At the GGA-PBEsol level, tetragonal Al2Ga2La (I4/mmm) shows an average DOS within approximately ±0.4 eV of the Fermi level of 0.436 states/eV per atom. According to r²SCAN, Ba4AgZn3 (Pmm2) has an average DOS within approximately ±0.4 eV of the Fermi level of 0.917 states/eV per atom. At the vdW-DF2 level, Zr substituting for Ti in Ti2CrPt2CuAl2 (P-4m2) (1 in 8) shows an average DOS within approximately ±0.4 eV of the Fermi level of 0.524 states/eV per atom. According to GGA-PBEsol, phosphorus substituting for carbon (P_C) (site 1 of 6) in trigonal C3Hf2Mo2Si (P3m1) (5.56% P) has an average DOS within approximately ±0.4 eV of the Fermi level of 0.389 states/eV per atom. According to HSE, V substituting for La in LaNiO3 (R-3c) (1 in 8) (remark: doubtful: the cell isn't fully relaxed) has an average DOS within approximately ±0.4 eV of the Fermi level of 0.003 states/eV per atom, a total magnetic moment per cell of 10 μ_B and a maximum atom-resolved spin moment of 1.656 μ_B. At the HSE level, a neutral missing indium atom (v_In) (next to 6 In) in monoclinic CaIn4Pd (P21/m) (24-atom cell) shows an average DOS within approximately ±0.4 eV of the Fermi level of 0.351 states/eV per atom. At the HSE level, a neutral missing rhodium atom (v_Rh) in cubic BCa2Rh6 (Fm-3m) (36-atom cell) shows an average DOS within approximately ±0.4 eV of the Fermi level of 0.541 states/eV per atom. At the optB88-vdW level, a sheet of Ta2Se shows an average DOS within approximately ±0.4 eV of the Fermi level of 0.603 states/eV per atom.